At the PBEsol on r2SCAN+rVV10 geometries level, a freestanding (001)-oriented monoclinic ZrO2 (P21/c) thin film with a thickness of 6 cation layers (2x1 cell, bare film, Sn-doped at 1 Zr sites, cell area 54 Å², dopants at the surface cation sites) (remark: the same calculation in r2SCAN+rVV10 missed its lab check) shows a segregation energy from the film's middle (negative if favorable) of -0.152 eV per Sn.